Calculated properties

crystal	space group	theory	result
NiV2F12	P-1	r2SCAN+U+rVV10	average Bader volume per Ni atom 8.5 Å³; average Bader volume per V atom 5.7 Å³; average Bader volume per F atom 13.1 Å³
Y4Pd5Pt	C2/m	r2SCAN meta-GGA	average Bader volume per Y atom 15.2 Å³; average Bader volume per Pd atom 23.8 Å³; average Bader volume per Pt atom 23.9 Å³
Sr7Al4Sn9	Fmm2	r2SCAN meta-GGA	average Bader volume per Sr atom 22.1 Å³; average Bader volume per Al atom 18.5 Å³; average Bader volume per Sn atom 43.7 Å³
CsMgP	P4/nmm	r2SCAN+rVV10	average Bader volume per Cs atom 36.7 Å³; average Bader volume per Mg atom 6.7 Å³; average Bader volume per P atom 41.8 Å³